First-principles data

DFT-r2SCAN run on YScCu2O4 (P-3m1), Cl substituting for O (site 2 of 2), 1 in 16 finished: cell parameter a = 3.431 Å, unit-cell parameter c = 11.26 Å, average distance from the impurity site to its closest neighbour = 2.212 Å, per-atom volume change ΔV/V_0 = 2.119 %
DFT-r2SCAN run on Sc6In2N (Fm-3m) finished: cell parameter a = 9.002 Å
DFT-HSE06 run on BiNbO4 (P-1), Mo substituting for Bi (6-fold site), 1 in 4 finished: cell parameter a = 5.444 Å, unit-cell edge length b = 7.551 Å, unit-cell parameter c = 7.819 Å, ⟨d_NN⟩ (dopant site, 6-fold coordination) = 2.145 Å, per-atom volume change ΔV/V_0 = -4.815 %
DFT-r2SCAN run on Ca2BeN2 (I4/mmm), C dopant on a N site, 1 in 10 finished: cell parameter a = 3.562 Å, unit-cell parameter c = 11.61 Å, average distance from the impurity site to its closest neighbour = 1.644 Å, per-atom volume change ΔV/V_0 = 1.391 %
DFT-PBEsol run on Zr6VGa2, (10-10)-cut slab, about 13 Å thick (on the ordered crystal's own axes) finished: cell parameter a = 3.620 Å, unit-cell edge length b = 7.533 Å, average nearest-neighbor distance = 2.763 Å, z_max − z_min of the atomic positions = 11.21 Å
DFT-r2SCAN run on HfTi5N5 (C2/m), Zr dopant on a Ti site (site 1 of 3), 10% Zr finished: cell parameter a = 9.721 Å, unit-cell edge length b = 4.295 Å, unit-cell parameter c = 6.120 Å, ⟨d_NN⟩ (dopant site, 4-fold coordination) = 2.226 Å, per-atom volume change ΔV/V_0 = 2.234 %
DFT-r2SCAN run on In2Ga6As5Sb3 (P3m1), Se substituting for Sb (next to 1 Ga and 3 In), 1 in 9 finished: cell parameter a = 4.180 Å, unit-cell parameter c = 27.83 Å, ⟨d_NN⟩ (dopant site, 4-fold coordination) = 2.663 Å, per-atom volume change ΔV/V_0 = -0.578 %
DFT-r2SCAN run on IrCoCu2Al6 (P3m1), Au dopant on an Ir site, 1 in 4 finished: cell parameter a = 4.110 Å, unit-cell parameter c = 10.03 Å, ⟨d_NN⟩ (dopant site, 11-fold coordination) = 2.683 Å, per-atom volume change ΔV/V_0 = 0.580 %
DFT-PBEsol run on hexagonal BaTiO3 (P63/mmc), Na substituting for Ba (site 1 of 2), 1 in 6 finished: cell parameter a = 5.672 Å, unit-cell parameter c = 13.83 Å, ⟨d_NN⟩ (dopant site, 12-fold coordination) = 2.849 Å, per-atom volume change ΔV/V_0 = -0.869 %
DFT-r2SCAN run on Rb2HfClBr5 (I4mm) finished: cell parameter a = 7.581 Å, unit-cell parameter c = 10.56 Å
DFT-HSE06 run on Ag4CdGe2S7 (Cc), Br dopant on a S site (site 6 of 7), 1 in 14 finished: cell parameter a = 17.71 Å, unit-cell edge length b = 6.978 Å, unit-cell parameter c = 10.75 Å, ⟨d_NN⟩ (dopant site, 4-fold coordination) = 2.857 Å, per-atom volume change ΔV/V_0 = 2.578 %
DFT-r2SCAN run on Mg6InSn (P4/mmm), Pb dopant on an In site, 1 in 8 finished: cell parameter a = 4.455 Å, unit-cell parameter c = 8.995 Å, ⟨d_NN⟩ (dopant site, 12-fold coordination) = 3.182 Å, per-atom volume change ΔV/V_0 = 0.221 %
DFT-r2SCAN run on Mg2CdZn3S6 (Cm), Br dopant on a S site (next to 2 Cd and 2 Zn), 1 in 12 finished: cell parameter a = 20.77 Å, unit-cell edge length b = 3.917 Å, unit-cell parameter c = 6.497 Å, ⟨d_NN⟩ (dopant site, 4-fold coordination) = 2.804 Å, per-atom volume change ΔV/V_0 = 2.411 %
DFT-r2SCAN run on Pt2Te3 (R-3m), Ga dopant on a Pt site (next to 6 Te), 25% Ga finished: cell parameter a = 4.004 Å, unit-cell parameter c = 54.88 Å, ⟨d_NN⟩ (dopant site, 6-fold coordination) = 2.821 Å, per-atom volume change ΔV/V_0 = 2.392 %
DFT-r2SCAN run on Ta2AlC MAX phase (P6_3/mmc), Ca dopant on a Ta site, 1 in 16 finished: cell parameter a = 3.098 Å, unit-cell parameter c = 14.02 Å, ⟨d_NN⟩ (dopant site, 3-fold coordination) = 2.371 Å, per-atom volume change ΔV/V_0 = 1.947 %
DFT-r2SCAN run on Nb2SC MAX phase (P63/mmc), Te substituting for S, 1 in 8 finished: cell parameter a = 3.343 Å, unit-cell parameter c = 11.68 Å, ⟨d_NN⟩ (dopant site, 6-fold coordination) = 2.778 Å, per-atom volume change ΔV/V_0 = 2.433 %
DFT-r2SCAN run on AgCuGa (P-6m2) finished: cell parameter a = 4.288 Å, unit-cell parameter c = 2.796 Å
DFT-r2SCAN run on Sc4As2SeS (P2/m), Cl substituting for S, 1 in 4 finished: cell parameter a = 6.635 Å, unit-cell edge length b = 3.841 Å, unit-cell parameter c = 6.648 Å, ⟨d_NN⟩ (dopant site, 6-fold coordination) = 2.870 Å, per-atom volume change ΔV/V_0 = 0.850 %
DFT-r2SCAN run on TiMoC (R3m) finished: cell parameter a = 5.960 Å, unit-cell parameter c = 14.80 Å
DFT-r2SCAN run on AgIn5 (I4/mcm) finished: cell parameter a = 7.277 Å, unit-cell parameter c = 11.35 Å
DFT-r2SCAN run on Ag3AuSe2 (R32), Pb dopant on an Ag site, 1 in 12 finished: cell parameter a = 7.517 Å, unit-cell parameter c = 8.640 Å, ⟨d_NN⟩ (dopant site, 8-fold coordination) = 3.068 Å, per-atom volume change ΔV/V_0 = 3.969 %
DFT-r2SCAN run on Ba2Ag (P-3m1) finished: cell parameter a = 4.831 Å, unit-cell parameter c = 7.825 Å, calculated density = 4.017 g/cm³, average nearest-neighbor distance = 3.346 Å, shortest interatomic distance d_min = 3.346 Å
DFT-r2SCAN run on YCo2Ga2 (I4/mmm), Lu dopant on an Y site, 1 in 5 finished: cell parameter a = 4.031 Å, unit-cell parameter c = 9.708 Å, ⟨d_NN⟩ (dopant site, 16-fold coordination) = 3.135 Å, per-atom volume change ΔV/V_0 = -0.639 %
DFT-PBEsol run on Pd3In2Sb, (110)-cut slab, about 12 Å thick (on the ordered crystal's own axes) finished: cell parameter a = 5.539 Å, unit-cell edge length b = 7.035 Å, average nearest-neighbor distance = 2.667 Å, z_max − z_min of the atomic positions = 10.39 Å
DFT-PBEsol run on FePt2Cu (Pmmm), Ni dopant on a Fe site, 1 in 8 finished: cell parameter a = 3.559 Å, unit-cell edge length b = 3.865 Å, unit-cell parameter c = 3.882 Å, ⟨d_NN⟩ (dopant site, 12-fold coordination) = 2.661 Å, per-atom volume change ΔV/V_0 = -0.397 %
DFT-r2SCAN run on WGa4 (Im-3m), Hf dopant on a W site, 1 in 5 finished: cell parameter a = 5.914 Å, ⟨d_NN⟩ (dopant site, 8-fold coordination) = 2.640 Å, per-atom volume change ΔV/V_0 = 3.601 %
DFT-r2SCAN run on ScPdIn2 (C2/m) finished: cell parameter a = 6.389 Å, unit-cell edge length b = 6.389 Å, unit-cell parameter c = 8.543 Å, calculated density = 7.824 g/cm³, average nearest-neighbor distance = 2.890 Å, lattice angle β of the conventional cell = 111.9 degrees
DFT-r2SCAN run on Pd5Au2Cu (I4/mmm), Pt dopant on an Au site, 25% Pt finished: cell parameter a = 5.505 Å, unit-cell parameter c = 7.936 Å, ⟨d_NN⟩ (dopant site, 12-fold coordination) = 2.756 Å, per-atom volume change ΔV/V_0 = -1.043 %
DFT-r2SCAN run on CaTi3Bi4 (Fmmm), vanadium dopant on a Ti site (site 2 of 2), 1 in 12 finished: cell parameter a = 5.918 Å, unit-cell edge length b = 10.37 Å, unit-cell parameter c = 25.25 Å, ⟨d_NN⟩ (dopant site, 10-fold coordination) = 2.941 Å, per-atom volume change ΔV/V_0 = -0.659 %
DFT-PBEsol run on CsUCuS3 (Cmcm), Cd substituting for Cu, 25% Cd finished: cell parameter a = 3.959 Å, unit-cell edge length b = 15.22 Å, unit-cell parameter c = 10.23 Å, ⟨d_NN⟩ (dopant site, 4-fold coordination) = 2.503 Å, per-atom volume change ΔV/V_0 = 2.685 %
HSE06+D3 run on HfTiPtS6 (P3m1) finished: cell parameter a = 3.515 Å, unit-cell parameter c = 17.18 Å
DFT-r2SCAN run on rocksalt SnSe (Fm-3m), Pb dopant on a Sn site, 1 in 16 finished: cell parameter a = 6.010 Å, ⟨d_NN⟩ (dopant site, 6-fold coordination) = 3.046 Å, per-atom volume change ΔV/V_0 = 0.514 %